Simulation summary

According to PBEsol, a neutral vacant selenium site in Cd2MgS2Se (space group #8) ((11-20) biaxial strain ε = -2.4% (indexed on the ordered crystal's axes), 24 atoms per cell, elemental reference states) has an E_form of 2.37 eV.